According to ωB97X-D3(BJ), gaseous SiF3(Me-amd) (name: (N,N'-dimethylacetamidinato)trifluorosilane) has a shortest Si-F distance (center to ligand) of 1.603 Å, a longest Si-F distance (center to ligand) of 1.624 Å, a shortest Si-N distance (center to ligand) of 1.788 Å, a longest Si-N distance (center to ligand) of 1.994 Å, a smallest F-Si-F angle of 98 degrees and a largest F-Si-F angle of 113 degrees.

According to B2GP-PLYP-D3(BJ)//ωB97X-D3(BJ), the gas-phase ion-pair formation e⁻ + Nb(NtBu)(NEt2)3 → Nb(NtBu)(NEt2)2⁻ + NEt2⁺ (rearranged) + e⁻ (remark: not checked against measurements) has a thermochemical threshold energy at 0 K of 8.41 eV.

According to r2SCAN+rVV10, (Sr, Sn)-codoped w-GaN with Sr on 8.33% and Sn on 8.33% of cation sites (stress-free, single Ga40Sr4Sn4N48 special quasirandom structure, collective polarization reversal through the hexagonal-BN-like intermediate) has a mean travel of the anions relative to the cations of 1.283 Å and an effective charge of an anion over its travel of -2.98 e.

According to r2SCAN+rVV10, Sn adatom on free-standing monolayer 2H-MoS2 has a most stable charge with Fermi level in mid gap of 1 e.

At the PBE0-D3(BJ)//ωB97X-D3(BJ) level, the gas-phase dissociative electron attachment e⁻ + Mo(acac)2 → Mo(acac)⁻ + acac (acac: acetylacetonato) (remark: not checked against measurements; a ground state's spin is unsure) shows a thermochemical threshold energy at 0 K of 4.56 eV.

At the DFT (PBEsol) level, Ge diffusion along the Σ5(310)[001] STGB in fcc Cu (remark: the same calculation in r2SCAN missed its lab check) shows an energy of the substitutional Ge above the most stable state of Ge there of 0.00 eV, an energy of the pair of substitutional Ge and a vacancy on Cu sites above the most stable state of Ge there of 0.61 eV and an energy of the Ge interstitial or interstitialcy above the most stable state of Ge there of 0.32 eV.

According to r2SCAN+rVV10 on r2SCAN geometries, interstitial Mo in a-SiN:H with 20 at.% H (charge state q = +4, electron chemical potential at midgap, average over the cells' most stable sites) (remark: not checked against measurements; the glass is a bond-switching model; charge or spin leaves the guest in some cells) has a solution energy (against bulk Mo) of 8.23 eV and a solution energy (against a free Mo atom) of 2.24 eV.

At the transition-state theory on HSE06-D3(BJ)//r2SCAN+rVV10 level, the etch step (*Si)2(*SiH)SiH + MeOH(g) → (*Si)2(*SiH)Si(OCH3) + H2(g) (MeOH replacing H) on mono-H-terminated Si(100)-(2×1) (one H bonded to each dimer atom) (A = 1.18 nm² per surface cell) (remark: r2SCAN+rVV10 missed its lab check on barriers) shows a log10 of the rate of crossing the barrier in s⁻¹ (from the gas at 1 Torr, per free site, 25 °C) of -18.4, a log10 of the rate of crossing the barrier in s⁻¹ (from the gas at 1 Torr, per free site, 250 °C) of -9.8, a log10 of the rate of crossing the barrier in s⁻¹ (from the gas at 1 Torr, per free site, 600 °C) of -5.1, a log10 of the rate constant of crossing the barrier in s⁻¹ (from the adsorbed state, 25 °C) of -12.1, a log10 of the rate constant of crossing the barrier in s⁻¹ (from the adsorbed state, 250 °C) of -2.0 and a log10 of the rate constant of crossing the barrier in s⁻¹ (from the adsorbed state, 600 °C) of 3.4.